First-principles data

Within rev-vdW-DF2//r2SCAN+rVV10, the reaction O-H* + RuO4 → O-RuO3(OH)* at a full inhibitor layer of butylphosphonic acid (bound by BuPO3H2 + OH* → PC4H10O3* + H2O; 3.4 per nm²), less one molecule per cell, on a-SiO2 with a surface OH coverage of 4.1 per nm² (surface cell area 1.45 nm²) (remark: not checked against measurements; one patch of a glass that a learned potential made; the slab has a lower form) is found to have an E(adsorbed products) − E(separated reactants) of 0.77 eV.

An O atom (bonded to 4 In; 3.26 Å from the defect) at an O vacancy holding two H (charge +2; as one H on metal and a hydroxyl; the missing O was bonded to 2 In and 1 Zn; nearest metals In at 2.1 Å, In at 2.1 Å, Zn at 2.6 Å, Zn at 3.6 Å and Zn at 3.6 Å) in amorphous InGaZnO4 of low density (5.53 g/cm³) was studied in r²SCAN (remark: such values missed their lab check; a learned potential made the glass), where its NQCC C_Q for ¹⁷O equals 2.69 MHz and its asymmetry parameter η of the electric field gradient tensor equals 0.74.

Within rev-vdW-DF2, the reaction SiH3* → SiH2* + H* on Ru(10-11) is found to have a d(Si–H) at the transition state for the bond being cleaved of 2.25 Å, an imaginary frequency of the transition state (magnitude, rigid slab) of 360 cm⁻¹ and a Bader charge on the adsorbate in the transition state (net) of 0.23 e.

The reaction Si-H* + Hf(MeCp)2Me2 → Si-Hf(MeCp)2Me* + CH4 (Hf(MeCp)2Me2 = dimethylbis(methylcyclopentadienyl)hafnium) on Si(100)-(2×1), with one H on each dimer atom (1.18 nm² cell) was studied in rev-vdW-DF2//r2SCAN+rVV10 (remark: not checked against measurements), where its E(adsorbed products) − E(separated reactants) equals -1.28 eV, its reaction energy from the separated reactants to the separated products equals -1.09 eV and its by-product desorption energy equals 0.19 eV.

the reaction Mo(N(CH3)2)2* + O* → Mo(CH3NCH2)(N(CH3)2)* + OH* on Mo(111) was studied in rev-vdW-DF2 (remark: this method missed its lab check), where its activation energy relative to the separately adsorbed reactants equals 0.90 eV.

Within r2SCAN+rVV10, HCHO on am-HfO2 with a surface OH concentration of 6.7×10¹⁴ cm⁻² (coverage 0.84 per nm², reacted: CH3O2 (with OH from the surface, on Hf)) (remark: not checked against measurements; one small patch, and a learned potential made the glass; other products may be lower) is found to have a reaction energy for chemisorption from the gas, with reaction at the surface (negative = exothermic) of -1.12 eV.

a vacant Al site on the (101) surface of tetragonal D0_22 Al3Hf with Al termination (ideal bulk truncation, energetically most favorable termination) was studied in GGA-PBEsol (remark: the same calculation in r2SCAN missed its lab check on pure metals' adatoms), where its energy barrier to migration parallel to [010] equals 0.51 eV, its Arrhenius activation energy for diffusion (formation + migration) in direction [010], stoichiometric material at 300 °C equals 0.76 eV, its migration energy perpendicular to [010] equals 0.73 eV and its E_f + E_m, diffusion ⊥ [010], stoichiometric, 300 °C equals 0.98 eV.

Within r2SCAN on r2SCAN+rVV10 geometries, the reaction Al-O + H2O → Al-OH + H-O of one molecule with one Al-O bond in Al3O3N in the amorphous state (one 1.85 Å bond picked for low TS energy and forming Al–O–Al angles of 132° and 139°, with 4 O and 1 N on the attacked Al and 3 Al on the leaving O) (remark: the same calculation in r2SCAN+rVV10 missed its lab check on reaction energies; a learned potential made the glass; other bonds change too; the search is unsure in glasses with a metal) is found to have an energy of the product minus that of the free molecule plus the empty glass of -0.34 eV.